DFT results

When W2CoB2 [Immm] is calculated with r²SCAN, the resistivity at 300 K is 18.0 μΩ cm. When tetragonal ThRhSi3 [I4mm, tetragonal] is calculated with PBEsol+SOC, the resistivity at 300 K is 28.0 μΩ cm. We ran PBEsol+SOC on tetragonal Sr7Bi3O2 [I4/mmm, tetragonal] and found that its resistivity at 300 K is 88.0 μΩ cm. When orthorhombic ZrSn2 [Fddd, orthorhombic] is calculated with r²SCAN, the resistivity at 300 K is 16.0 μΩ cm. We ran PBEsol+SOC on trigonal PtB [P-3m1, trigonal] and found that its resistivity at 300 K is 17.0 μΩ cm. When orthorhombic Sc3Ge7 [Cmmm, orthorhombic] is calculated with r²SCAN, the resistivity at 300 K is 29.0 μΩ cm. When cubic MgIn3 [Pm-3m, cubic] is calculated with r²SCAN, the resistivity at 300 K is 8.3 μΩ cm. We ran r²SCAN on half-Heusler MgPtSb and found that its resistivity at 300 K is 12.0 μΩ cm. We ran GGA-PBEsol on orthorhombic CoNi [Pmma, orthorhombic] and found that its resistivity at 300 K is 2.2 μΩ cm. Experiment gives CoNi (Fm-3m) a resistivity of 24 μΩ cm (298 K). We ran r²SCAN on orthorhombic TmAl [Pbcm, orthorhombic] and found that its resistivity at 300 K is 70.0 μΩ cm. We ran r²SCAN on tetragonal CaPd2P2 [I4/mmm, tetragonal] and found that its resistivity at 300 K is 20.0 μΩ cm. We ran r²SCAN on hexagonal YNi6Si4 [P-6m2, hexagonal] and found that its resistivity at 300 K is 24.0 μΩ cm.